[PBEsol] Y2CoSi2 [C2/m, no. 12]: magnetic moment = 0.03 μB/atom
[r2SCAN] IrCo [P-3m1], (10-11) surface, 6.6 Å film: density of states within about 0.2 eV of the Fermi level = 1.016 states/eV per atom, spin polarisation near the Fermi level = -18.30 %, largest spin moment on one atom = 2.162 μB
[r2SCAN] Y2PdSe [R-3m, no. 166], (11-20) face, 5.9 Å film: surface energy = 1.10 J/m2
[r2SCAN] wurtzite magnesium selenide, Co_Mg defect, 1 in 24: theoretical widest gap near the Fermi level = 2.141 eV, theoretical gap between filled and empty levels = 2.141 eV [measured: undoped MgSe (zinc blende, F-43m): band gap = 4.05 eV (300 K)]
[rev-vdW-DF2] C40 chromium disilicide: theoretical widest gap near the Fermi level = 0.363 eV, theoretical gap between filled and empty levels = 0.363 eV [measured: band gap = 0.35 eV (C40 hexagonal, indirect)]
[optB88-vdW] CaZnSn [F-43m, no. 216], (1 1 0) face, 7.0 Å film (remark: doubtful: it includes the strain energy of another functional's geometry): surface energy = 0.87 J/m2
[PBEsol+SOC] NiAu8 [I4/mmm, no. 139], (0 0 1) face, 4.0 Å film: largest spin moment on one atom = 0.448 μB, largest orbital moment on one atom, in size = 0.083 μB
[HSE12s] VMo4Si10 [I4/mmm], Sb substituting for Si (site 5 of 5), 5% Sb: density of states within about 0.4 eV of the Fermi level = 0.134 states/eV per atom
[SCAN] Hf4AlC2Se [P-6m2, no. 187], neutral V_Al defect, 32-atom cell: density of states within about 0.4 eV of the Fermi level = 0.297 states/eV per atom
[r²SCAN+rVV10] InGa6P7 [R3m], Pb substituting for Ga (site 1 of 6), 1 in 18 (remark: doubtful): net spin moment of the cell = 0.333 μB, largest spin moment on one atom = 0.044 μB
[SevenNet-l3i5 (machine-learned potential)] NbWCr2 [P4/mmm], Hf substituting for W, 1 in 8: substitution energy = 0.33 eV
[BEEF-vdW] Zr6FeBi2 [P31m], neutral Zr-on-Bi antisite, 27-atom cell: density of states within about 0.4 eV of the Fermi level = 1.073 states/eV per atom
[PBEsol] Cs3Na5Te8 [Cm] (remark: doubtful: the cell and its end members may not have kept one structure): energy of mixing from NaTe and CsTe in the Pbam structure = 33.86 meV/atom
[HSE06] Hf2Pd2Au [Cmcm, no. 63], (1 1 0) face, 9.3 Å film (remark: doubtful: it includes the strain energy of another functional's geometry): surface energy = 1.81 J/m2
[r2SCAN] Mg2CdHg4Te7 [R3m, no. 160], neutral V_Te defect (site 3 of 7), 42-atom cell: mean outward shift of the defect site's first shell of neighbours = -0.190 Å, largest shift of a host atom = 2.697 Å
[PET-OMAD-S (machine-learned potential)] Ba2MgAg3Zn4 [P-4m2, no. 115], neutral V_Ag defect (4-fold site), 30-atom cell, from the pure elements: formation energy = 1.06 eV
[HSE06] Pt5Sn [Cmmm], neutral Sn vacancy, 36-atom cell, Sn-rich (remark: doubtful: it includes the strain energy of another functional's geometry): formation energy = 2.90 eV
[LAK] aluminum sulfide [C2/m, no. 12], (1 0 0) face, 7.4 Å film: ionization potential = 6.61 eV
[rMS-RPBEl] CrAl12 [Im-3, no. 204], (0 0 1) face, 7.5 Å film: density of states within about 0.2 eV of the Fermi level = 0.375 states/eV per atom, largest spin moment on one atom = 2.288 μB
[PET-OMat-S (machine-learned potential)] PtCu5Ni [P1, no. 1]: formation energy = -0.06 eV/atom
[PBEsol] HfCoAl2 [Cmcm, no. 63] (remark: without LO-TO splitting): highest zone-center phonon = 400 cm-1
[r²SCAN+D3(BJ)-ATM+SOC] Zr2VAl3 [R-3m, no. 166], neutral vanadium on the Al site, 24-atom cell, from the pure elements (remark: doubtful: it includes the strain energy of another functional's geometry): formation energy = 0.94 eV
[HISS] AuCu4 [I4/m, no. 87], (1 1 0) face, 16.5 Å film: theoretical band gap = 0.00 eV
[vdW-DF-cx+SOC] Ba2SrFeO6 [I4/m, no. 87]: magnetic moment = 0.40 μB/atom